DFT results

Calculations on rhombohedral V2ZrAlO6 (space group No. 146) with r2SCAN meta-GGA yield a density of 5.05 g/cm³, an energy above competing phases of 95 meV/atom and a cohesive energy of 6.58 eV/atom. Calculations on hexagonal NbTiScB6 (space group No. 194) with r2SCAN meta-GGA yield a density of 5.05 g/cm³, an energy above competing phases of 10 meV/atom, a cohesive energy of 6.80 eV/atom and a states at Fermi level of 0.12 per eV per atom. Calculations on tetragonal Co3ZnS4 (space group No. 121) with r2SCAN meta-GGA yield a density of 4.18 g/cm³, an energy above competing phases of 18 meV/atom and a cohesive energy of 4.04 eV/atom. Calculations on MnRh2O4 (space group P2/m) with r2SCAN+U yield a density of 6.79 g/cm³ and an energy above competing phases of 136 meV/atom. With r2SCAN meta-GGA, we obtain for Ba3SnS (space group Cmcm) a density of 4.53 g/cm³, a cohesive energy of 3.79 eV/atom and a states at Fermi level of 0.186 per eV per atom. With r2SCAN meta-GGA, we obtain for monoclinic Pd5Li6As (space group No. 12) a density of 6.54 g/cm³, an energy above competing phases of 31 meV/atom, a cohesive energy of 3.23 eV/atom and a states at Fermi level of 0.16 per eV per atom. Calculations on monoclinic Zn3Cu11GeS15 (space group No. 8) with r2SCAN meta-GGA yield a density of 4.48 g/cm³, an energy above competing phases of 23 meV/atom, a cohesive energy of 3.63 eV/atom and a states at Fermi level of 0.56 per eV per atom. With r2SCAN+rVV10, we obtain for Tl2HgSiSe4 (space group I-42m) a density of 7.39 g/cm³, an energy above competing phases of -1 meV/atom and a cohesive energy of 3.11 eV/atom. Experimentally, Tl2HgSiSe4 (I-42m) has a density of 7.39 g/cm³ (tetragonal, X-ray density). With r2SCAN meta-GGA, we obtain for tetragonal ordered Cd0.5Zn0.5Sb1.5As0.5 (space group No. 76) a density of 5.48 g/cm³, an energy above competing phases of 32 meV/atom and a cohesive energy of 2.26 eV/atom. With r2SCAN+rVV10, we obtain for tetragonal Ga4LaTlI8 (space group No. 82) a density of 5.39 g/cm³, an energy above competing phases of 101 meV/atom and a cohesive energy of 2.91 eV/atom. With r2SCAN+rVV10, we obtain for monoclinic Be2CdTe3 (space group No. 9) a density of 5.48 g/cm³, an energy above competing phases of 30 meV/atom and a cohesive energy of 3.22 eV/atom. With r2SCAN meta-GGA, we obtain for cubic Ga3Co20B6 (space group No. 225) a density of 8.54 g/cm³, an energy above competing phases of 36 meV/atom, a cohesive energy of 4.96 eV/atom and a states at Fermi level of 0.97 per eV per atom. With GGA-PBEsol, we obtain for hexagonal MoVScLuC4 (space group No. 187) a density of 7.82 g/cm³, an energy above competing phases of 29 meV/atom and a states at Fermi level of 0.42 per eV per atom. Calculations on triclinic Ti7AlLa4Ba4O21N3 (space group No. 1) with r2SCAN meta-GGA yield a density of 6.16 g/cm³, an energy above competing phases of 17 meV/atom and a cohesive energy of 6.61 eV/atom. Calculations on Pb2TiO6 (space group P42/mnm) with r2SCAN+U yield a density of 8.06 g/cm³ and an energy above competing phases of 41 meV/atom. Calculations on orthorhombic Au3AgRb3 (space group No. 63) with r2SCAN meta-GGA yield a density of 7.15 g/cm³, an energy above competing phases of 31 meV/atom, a cohesive energy of 2.44 eV/atom and a states at Fermi level of 0.24 per eV per atom. Calculations on rhombohedral zirconium selenite (space group No. 148) with r2SCAN+rVV10 yield a density of 3.93 g/cm³, an energy above competing phases of 35 meV/atom and a cohesive energy of 4.95 eV/atom. As measured, Zr(SeO3)2 (phase not stated) has a density of 4.3 g/cm³. With r2SCAN meta-GGA, we obtain for trigonal Ga4Mn12MgNa3K3As12Te4 (space group No. 164) a density of 4.42 g/cm³, a cohesive energy of 3.15 eV/atom and a states at Fermi level of 0.052 per eV per atom. With r2SCAN meta-GGA, we obtain for tetragonal BeNi2 (space group No. 140) a density of 7.55 g/cm³, an energy above competing phases of 88 meV/atom, a cohesive energy of 4.59 eV/atom and a states at Fermi level of 0.64 per eV per atom. With r2SCAN meta-GGA, we obtain for tetragonal AlTl2Ge3SiBO12 (space group No. 82) a density of 5.01 g/cm³, an energy above competing phases of 31 meV/atom and a cohesive energy of 5.35 eV/atom. Calculations on KPbInMoO6 (space group R3) with r2SCAN meta-GGA yield a density of 6.91 g/cm³, an energy above competing phases of 95 meV/atom and a cohesive energy of 4.74 eV/atom. With r2SCAN meta-GGA, we obtain for In2Ga3O6N (space group Pmma) a density of 6.58 g/cm³, an energy above competing phases of 18 meV/atom and a cohesive energy of 4.66 eV/atom. With r2SCAN meta-GGA, we obtain for monoclinic SrLa2O6 (space group No. 12) a density of 5.52 g/cm³, an energy above competing phases of 9 meV/atom and a cohesive energy of 5.75 eV/atom. With r2SCAN meta-GGA, we obtain for ZnP2N4 (space group R-3) a density of 4.12 g/cm³, an energy above competing phases of -95 meV/atom and a cohesive energy of 4.48 eV/atom. With HSE06 hybrid DFT, we obtain for monoclinic RuTiP4 (space group No. 10) a density of 4.93 g/cm³ and an energy above competing phases of 313 meV/atom. With r2SCAN+rVV10, we obtain for orthorhombic InSiPS (space group No. 31) a density of 3.64 g/cm³, an energy above competing phases of 110 meV/atom and a cohesive energy of 3.87 eV/atom. With r2SCAN+rVV10, we obtain for orthorhombic YGeTe3 (space group No. 36) a density of 5.30 g/cm³, an energy above competing phases of 5 meV/atom and a cohesive energy of 4.04 eV/atom. Calculations on LaCuO2 (space group Pnma) with r2SCAN meta-GGA yield a density of 5.98 g/cm³, an energy above competing phases of 12 meV/atom and a cohesive energy of 5.88 eV/atom. Calculations on Mg3Ti4N7 (space group C2/m) with r2SCAN meta-GGA yield a density of 4.45 g/cm³, an energy above competing phases of -2 meV/atom, a cohesive energy of 5.72 eV/atom and a states at Fermi level of 0.16 per eV per atom. Calculations on hexagonal Al3Zr5N (space group No. 193) with r2SCAN meta-GGA yield a density of 5.53 g/cm³, an energy above competing phases of 52 meV/atom, a cohesive energy of 5.69 eV/atom and a states at Fermi level of 0.62 per eV per atom. With r2SCAN+U, we obtain for copper molybdate-III (space group No. 2) a density of 5.54 g/cm³ and an energy above competing phases of -12 meV/atom. Calculations on triclinic tetratitanium heptoxide (space group No. 1) with r2SCAN+U yield a density of 4.26 g/cm³ and an energy above competing phases of 4 meV/atom. When Ti4O7 (triclinic, P-1) is measured, the density is 4.32 g/cm³ (X-ray density).